Calculated properties

r²SCAN+U+rVV10 predicts that Cs2VCl5F (space group I4mm) has a Vzz at the Cs nucleus of 4.09 ×10²¹ V/m², a cesium electric field gradient (EFG) asymmetry parameter of 0.61, a modulus of the cesium nuclear quadrupole coupling e²Qq/h of 0.340 MHz, a position of the highest-frequency peak in the cesium NQR spectrum of 0.070 MHz, a Vzz at the V nucleus of 5.03 ×10²¹ V/m² and a vanadium electric field gradient (EFG) asymmetry parameter of 0.00.
r2SCAN meta-GGA predicts that MgBeGeO4 (space group I-4, tetragonal) has a V/N of 10.9 Å³ per atom.
r²SCAN+SOC gives C34H18O20Sr5 (space group P-1, triclinic) a spin-orbit-induced spin splitting in the valence band of 0.00 meV, a spin-splitting coefficient αVB of 0.00 eV Å, a SOC-induced conduction-band spin splitting of 0.00 meV and a CB spin-splitting coefficient α of 0.00 eV Å.
r²SCAN+rVV10 predicts that CsNaThTe3 (space group P21/m) has a number of 5p electrons per cesium atom in filled states of 6.0, a VBM-referenced center of mass of the occupied Cs 5p partial DOS of -8.13 eV, a number of 6d electrons per thorium atom in filled states of 2.4, a number of 5f electrons per thorium atom in filled states of 0.6, a VBM-referenced center of mass of the occupied Th 5f partial DOS of -0.69 eV and a number of 5s electrons per tellurium atom in filled states of 1.7.